Computed values

crystal & method & remark & calculated gate dielectric bandgap [eV] \\
\hline
amorphous Zn0.8Mg0.2O1 on GaN & dielectric-dependent PBE0 & a learned potential made the glass & 3.300 \\